{"formula": "AlGeTe3", "sg": "No. 162", "case": "(10-11) face, Te termination above Al", "xc": "r2SCAN+rVV10", "energy of filled surface states above the top of the valence band [eV]": 0.18, "mean of the two principal surface stresses (tension positive) [N/m]": 0.3}
{"formula": "rooseveltite (BiAsO4)", "case": "(001) face, O termination above 2 O", "xc": "r2SCAN", "energy of filled surface states above the top of the valence band [eV]": 0.30, "mean of the two principal surface stresses (tension positive) [N/m]": 1.0}
{"formula": "Na2Li2B2O5", "sg": "No. 63", "case": "(110) face, half a plane of Na termination above Na", "xc": "r2SCAN", "energy of filled surface states above the top of the valence band [eV]": 0.43, "offset of the empty surface band minimum below the bulk CBM [eV]": 1.32, "mean of the two principal surface stresses (tension positive) [N/m]": -0.3}
{"formula": "Ba2Si3O8", "sg": "No. 4", "case": "(001) face, O termination above Ba", "xc": "r2SCAN", "energy of filled surface states above the top of the valence band [eV]": 1.92, "offset of the empty surface band minimum below the bulk CBM [eV]": 1.46, "mean of the two principal surface stresses (tension positive) [N/m]": -0.6}
{"formula": "manganese titanium oxide (Mn2TiO6)", "sg": "No. 162", "case": "(0001) face, half a plane of Ti termination above 3 O", "xc": "r2SCAN+U", "energy of filled surface states above the top of the valence band [eV]": 0.40, "mean of the two principal surface stresses (tension positive) [N/m]": -6.3}
{"formula": "indium aluminum oxide (InAlO3)", "sg": "No. 194", "case": "(10-10) face, AlO2 termination above In2O2", "xc": "r2SCAN", "energy of filled surface states above the top of the valence band [eV]": 0.64, "offset of the empty surface band minimum below the bulk CBM [eV]": 0.53, "mean of the two principal surface stresses (tension positive) [N/m]": 1.1}
{"formula": "barium lanthanum sulfide (Ba9La2S12)", "sg": "No. 12", "case": "(101) face, 2 S termination above Ba9La2S8", "xc": "r2SCAN+rVV10", "energy of filled surface states above the top of the valence band [eV]": 0.29, "mean of the two principal surface stresses (tension positive) [N/m]": 0.7}
{"formula": "BaZnTe2O7", "sg": "No. 40", "case": "(010) face, Ba termination above 2 O", "xc": "r2SCAN", "energy of filled surface states above the top of the valence band [eV]": 0.13, "mean of the two principal surface stresses (tension positive) [N/m]": -0.8}
{"formula": "Ba2NH", "sg": "No. 166", "case": "(0001) face, half a plane of H termination above Ba", "xc": "r2SCAN", "energy of filled surface states above the top of the valence band [eV]": 0.13, "mean of the two principal surface stresses (tension positive) [N/m]": -0.3}
{"formula": "rock-salt CrN", "case": "(111) face, half a plane of N termination above Cr", "xc": "r2SCAN", "energy of filled surface states above the top of the valence band [eV]": 0.12, "mean of the two principal surface stresses (tension positive) [N/m]": 0.6}
{"formula": "barium palladium selenide (BaPd2Se4)", "sg": "No. 11", "case": "(201) face, Se (out of BaPdSe) termination above 3 Se, BaPd (out of BaPdSe) and 2 Pd", "xc": "r2SCAN+rVV10", "energy of filled surface states above the top of the valence band [eV]": 0.37, "mean of the two principal surface stresses (tension positive) [N/m]": 0.2}
{"formula": "CsCl-type SrS", "case": "(110) face, SrS termination above SrS", "xc": "r2SCAN", "energy of filled surface states above the top of the valence band [eV]": 0.37, "mean of the two principal surface stresses (tension positive) [N/m]": 1.2}